Calculations on the reaction H2S(g) → S(surface) + H2(g) on S adsorbed on clean Al(110), coverage 1.1 nm⁻² (0.90 nm² surface cell) with r²SCAN+rVV10 (remark: this method missed its lab check) yield a mean reaction energy (from zero up to this coverage) of -1.82 eV.
With DD-r²SCAN, we obtain for the complex formed by N incorporated on the O sublattice and N incorporated on the O sublattice (N_O–N_O) in anatase titanium dioxide [I4_1/amd] (lowest-energy structure taken separately for each charge) (remark: the pair may not be bound; its two charges lie on unlike sites or axes; not checked against measurements) a transition level above valence band (+2/-2) of 3.06 eV, a pressure coefficient of the transition level's height above the valence band (+2/-2) of -13 meV/GPa and a pressure coefficient of the transition level's depth below the conduction band (+2/-2) of 11 meV/GPa.
Calculations on Ru–CH3C(CH)C(CH2)CH3 bond cleavage in Ru(CH3C(CH)C(CH2)CH3)(CO)3*, yielding Ru(CO)3* and CH3C(CH)C(CH2)CH3*, on Ru(10-11) with r²SCAN+rVV10//rev-vdW-DF2 (remark: this method puts whole depositions too far uphill; a ligand is bound by another atom than usual) yield a reaction energy (each species adsorbed separately) of -0.39 eV.
With DFT-PBEsol, we obtain for wurtzite GaN co-doped with Ca (16.7% of cation sites) and Ti (16.7% of cation sites) (film orientation (0001), +2% biaxial strain, Ga32Ca8Ti8N48 simulation cell, one quasi-random structure) (remark: not checked against measurements) a longitudinal sound speed along c at open circuit of 6.62 km/s.
With DFT-HSE06, we obtain for Cr on Ga's site in wurtzite GaN [P63mc] (charge 0, spin 3/2, about C1 symmetry, nucleus: Cr with 4 N at 1.95 to 1.99 Å, part of the defect and with the most spin) (remark: not checked against measurements) a quadrupole coupling eQVzz/h of ⁵³Cr of -28.4 MHz and a field-gradient asymmetry η of 0.89.
With DD-PBE0 on HSE06 geometries, we obtain for interstitial Zr in diamond cubic Si [Fd-3m] (charge 0, spin 1, about C3v symmetry, nucleus: Zr with 10 Si at 2.48 to 2.83 Å, part of the defect and with the most spin) (remark: hardly checked against measurements for such a metal; the ground state is unsure; not fully relaxed; much of the isotropic part may be the PAW potential's error; the isotropic part is numerically unsure by about 3 MHz; the orbital term is left out, and may be large; the isotropic part lacks core polarization) an isotropic ⁹¹Zr hyperfine coupling a of 22.4 MHz.
With r²SCAN with semicore states, we obtain for a Zn atom (bonded to 4 O at 1.93 to 2.05 Å) in a-InGaZnO4 (cooling rate 3 K/ps) (defect-free, melt-quenched sample 3) (remark: such values missed their lab check; a learned potential made the glass) a quadrupole coupling C_Q of ⁶⁷Zn of 29.8 MHz.
Calculations on the gas-phase reaction Si(nPr)(OMe)3 + H2O → Si(OH)(OMe)3 + C3H8 with ωB97M(2)//PBE0-D3(BJ) (remark: not checked against measurements; the barrier from the reactants' complex may be much higher) yield an activation enthalpy at 298 K (one step, from separated reactants) of 169.4 kJ/mol.
Calculations on SiCl4 adsorbed on GaAs(100)-(2×2), ending in As-S pairs (molecularly adsorbed at 0.78 per nm²) with r²SCAN+rVV10 yield a shortest nonbonded distance from adsorbate Cl to surface As of 3.67 Å and a largest change in Si-Cl bond length on adsorption of 0.012 Å.
Calculations on the reaction Al(acac)(CH3)2* → Al(acac)(CH3)* + CH3* on Co(0001) (acac: acetylacetonate) with harmonic transition-state theory on RPBE//rev-vdW-DF2 (remark: no saddle, as the path falls straight to the products) yield a log10 of the backward rate constant in s⁻¹ (300 °C, per site at unit coverages) of 7.4 and a log10 of the reaction probability per collision from the gas (300 °C) of -20.0.
With ωB97M-V/SMD//B3LYP-D4, we obtain for the aqueous cleavage of the Ga-O bond of Ga(OH)2(H2O)-OZn(OH)(H2O)2 (a cluster model of an oxide of In, Ga, Zn or Sn, such as IGZO or ITO) by water (3 further explicit waters, in pure water, hydrolysis) (remark: this method missed its lab check; the metal has fewer neighbors than in many solids, so may react far more easily than its film; the metal may hold too few waters; ωB97M-V's barriers on metals are below measured ones; forms with a further bridge, which can be much lower, were left out) a gas-phase electronic part of the Gibbs energy barrier at 25 °C of 104.5 kJ/mol, a continuum solvation part of the Gibbs energy barrier at 25 °C of -53.5 kJ/mol, a zero-point part of the Gibbs energy barrier at 25 °C of -4.2 kJ/mol, a thermal enthalpy part of the Gibbs energy barrier at 25 °C of 0.0 kJ/mol and an entropic (-TΔS) part of the Gibbs energy barrier at 25 °C of -0.6 kJ/mol.
Calculations on the aqueous conversion of [Cd(C2H2N3)(H2O)5]⁺ (octahedral, singlet, ligand bound by 1 ring N) to [Cd(C2H3N3)(OH)(H2O)3]⁺ (trigonal bipyramidal, singlet, ligand bound by 1 ring N, protonated at ring N) (balanced by liquid water; ligand, in any protonation state: 1,2,4-triazole) with PBE0-D3(BJ)/SMD//B3LYP-D4 with no outer waters (remark: not checked against measurements) yield a standard Gibbs energy change at 25 °C of 13.1 kJ/mol.
Calculations on Mg_i migration in tetragonal tungsten disilicide (WSi2) [I4/mmm] with DFT-r2SCAN (remark: not checked against measurements) yield a migration barrier (within the (001) plane) of 2.51 eV and a upper bound on the migration barrier (in all three dimensions) of 3.95 eV.
Calculations on Br-adsorbed NiAl(110) (θ = 4.3 Br/nm², initially adsorbate-free surface) (0.92 nm² surface cell) with r²SCAN+rVV10 (remark: this method missed its lab check on level shifts) yield a work function of 4.39 eV and a change in work function from the unmodified surface of -0.49 eV.
Calculations on the complex formed by Ge incorporated on the Si sublattice and an O vacancy (Ge_Si–V_O) in alpha-quartz silica (charge -1, spin 1/2, about C1 symmetry, nucleus: Ge with 3 O at 1.84 to 1.87 Å and 1 Si at 2.62 Å, part of the defect and with the most spin) with DD-PBE0 on HSE06 geometries (remark: a lower, rearranged state exists) yield a quadrupole coupling eQVzz/h of ⁷³Ge of 58.1 MHz and a net spin on the atom (in its Voronoi cell) of 0.351 electrons.
With RPBE, we obtain for a single Ru adatom on one layer of pseudomorphic W on Mo(110) (remark: the same calculation in r2SCAN+rVV10 missed its lab check on metal adatoms; the added element's arrangement is assumed) an adsorption energy from the free atom (negative if bound) of -6.173 eV.
Calculations on ζ-Fe2N-type divanadium carbide with r²SCAN+rVV10//rev-vdW-DF2 (remark: not checked against measurements) yield a formation energy of -0.58 eV per atom. In experiments on V2C (β, hexagonal, P63/mmc), the formation enthalpy is -147.4 kJ/mol (298 K).
Calculations on Fe at an interstitial site (Fe_i) in wurtzite cadmium sulfide [P6_3mc] (under the most favourable growth conditions for the dopant, Δμ_Fe = 0 eV relative to the elemental phase) with r²SCAN+rVV10 with HSE06 band edges (remark: a lower state may be missing; not checked against measurements) yield a formation energy with Fermi level at valence band top (charge +2) of -0.91 eV, a formation energy with Fermi level at valence band top (charge +1) of 0.41 eV and a formation energy with Fermi level in mid gap of 1.32 eV.
With r²SCAN+rVV10, we obtain for a perovskite SrTiO3 supercell of 8 formula units with 1 Sr replaced by La and another 1 by Na (most stable configuration found, fully relaxed, C2 symmetry, pseudocubic a ≤ b ≤ c) (remark: not checked against measurements; functionals disagree on whether it's polar; the cell is polar, so this may be a frozen ferroelectric's response; omits the quantum motion that keeps real SrTiO3 non-polar; includes local shifts around the defects) an ionic polarization from formal charges of 6.1 μC/cm².
Calculations on W80P20 (amorphous) (amorphized by a melt-quench cycle) with r²SCAN on PBEsol geometries (remark: a learned potential made the glass) yield a rough share of the projected density of states at the Fermi level (on W) of 98 % and a rough share of the projected density of states at the Fermi level (on P) of 2 %.
Calculations on tetragonal LaIr2As2 [P4/nmm] (r2SCAN lattice parameters and atomic positions) with DFT-PBEsol yield a ballistic conductance per area (across the (001) plane) of 0.288 ×10¹⁵ S/m², a ballistic conductance per area (across the (100) plane) of 0.419 ×10¹⁵ S/m², a ballistic conductance per area (across the (110) plane) of 0.403 ×10¹⁵ S/m², a ballistic conductance per area (across the (101) plane) of 0.416 ×10¹⁵ S/m² and a ballistic conductance per area (across the (111) plane) of 0.403 ×10¹⁵ S/m².
Calculations on a t-HfO2 (110) slab in vacuum (P42/nmc, 6 cation layers) (reference cell for hkl: 3.6 × 3.6 × 5.2 Å, adsorbate loading per face: 4 H2O per 26 Å²) with one-shot HSE06 on r²SCAN+rVV10 orbitals and geometries (remark: this method missed its lab check; some molecules are loosely bound and turn easily; sensitive to the arrangement of H; the k-mesh can miss a band edge) yield an ionisation energy (from the bulk band edge, mean of both faces) of 7.33 eV.
Calculations on (0001)-oriented wurtzite GaN between short-circuited titanium-terminated TiN(111) electrodes (MFM stack with abrupt interfaces, single-domain FE of 8 cation layers, rock-salt-phase TiN strained to the FE lattice) with LDA on r²SCAN+rVV10 geometries (remark: the same calculation in r2SCAN+rVV10 missed its lab check; the electrode is strained by up to 6.6%; carriers spilled into the film in r2SCAN+rVV10, so barriers and fields reflect a pinned band edge, not the interface; includes any change in the interface's bonding) yield a change in the electron barrier on polarization switching (pointing away from the electrode minus toward it) of -0.58 eV.
Calculations on the etch step (*Ge)(*GeH)(*Si)Si(OH) + HF(g) → (*Ge)(*Si)SiF(OH) + *GeH2 (HF breaking the Si-Ge dimer bond) on Si0.5Ge0.5(100), with OH on each dimer's Si and H on its Ge, on alternate sides of the row (at the Si that starts bonded to O at 1.66, Si at 2.36, Ge at 2.40 and Ge at 2.46 Å, whose 2.46 Å bond breaks, 1.22 nm² cell) with HSE06-D3(BJ)//r²SCAN+rVV10 with a ωB97M-V cluster correction (remark: not checked against measurements; one random arrangement of the alloy) yield an adsorption energy before reaction (negative if bound) of -0.58 eV and a reaction energy (from the separated reactants to the product) of -1.54 eV.